Calculated properties

rhombohedral LaHfP₂ (lanthanum hafnium phosphide) in R-3m; PET-MAD-S 1.6 (machine-learned potential); lowest optical phonon at the zone centre (negative if imaginary) 96.93 cm⁻¹
trigonal BaMgPH in P3m1; PBEsol; lowest optical phonon at the zone centre (negative if imaginary) 133.9 cm⁻¹; mean electronic relative permittivity 8.171; long-wavelength refractive index (mean over directions) 2.859; birefringence (extraordinary less ordinary index) -0.053
rocksaline MgMoN₂, +4.5% (10-10) biaxial strain; HSE06; lowest optical phonon at the zone centre (negative if imaginary) 96.55 cm⁻¹
monoclinic ordered LiScSe₁.₅Te₀.₅ in C2; PBEsol; lowest optical phonon at the zone centre (negative if imaginary) 52.17 cm⁻¹; mean electronic relative permittivity 5.499; long-wavelength refractive index (mean over directions) 2.345
monoclinic ordered Al₂Se₁.₅S₁.₅ in Cm, uniaxially strained by -1% along [001]; PET-OMAD-S+D3(BJ) (machine-learned potential); lowest optical phonon at the zone centre (negative if imaginary) 37.85 cm⁻¹
PdZn2 in Fm-3m, on the lattice of PdAl2; r2SCAN; lowest optical phonon at the zone centre (negative if imaginary) 146.7 cm⁻¹
SeOF2 in P21/m, at 1 GPa; HSE06+D3; lowest optical phonon at the zone centre (negative if imaginary) 58.30 cm⁻¹
tetragonal ordered Na₁.₅Li₀.₅Te in P-4m2; PBEsol; lowest optical phonon at the zone centre (negative if imaginary) 61.58 cm⁻¹; mean electronic relative permittivity 4.509; mean lattice thermal conductivity at 300 K 1.488 W/(m K); lattice thermal conductivity across the c axis at 300 K 1.536 W/(m K); lattice thermal conductivity along the c axis at 300 K 1.393 W/(m K); mean lattice thermal conductivity at 300 K with a single isotope of each element 1.496 W/(m K)
hexagonal Al₅C₃N in P6₃mc; r2SCAN; lowest optical phonon at the zone centre (negative if imaginary) 84.73 cm⁻¹; mean electronic relative permittivity 6.477; long-wavelength refractive index (mean over directions) 2.545
tetragonal intermetallic Pt₅Ni in P4/mmm; HSE06 (remark: doubtful); lowest optical phonon at the zone centre (negative if imaginary) -143.0 cm⁻¹
tetragonal La₂Zn₂PSbO₂ in P4mm, uniaxially strained by +3% along [100]; r2SCAN; lowest optical phonon at the zone centre (negative if imaginary) 51.59 cm⁻¹
GeSnSSe in Cm; PBEsol; lowest optical phonon at the zone centre (negative if imaginary) 51.80 cm⁻¹
hexagonal ordered V₂CS₀.₅Se₀.₅ in P-6m2; HSE06; lowest optical phonon at the zone centre (negative if imaginary) 115.2 cm⁻¹
tetragonal intermetallic VAgAl₂ in P4/mmm; HSE06; lowest optical phonon at the zone centre (negative if imaginary) 80.56 cm⁻¹
orthorhombic FrLiCdTeSe in C222₁; PBEsol; lowest optical phonon at the zone centre (negative if imaginary) 34.87 cm⁻¹; mean electronic relative permittivity 5.925; long-wavelength refractive index (mean over directions) 2.434
monoclinic ordered Hf₀.₅Ti₀.₅Ge in P2/m; PBEsol; lowest optical phonon at the zone centre (negative if imaginary) 66.50 cm⁻¹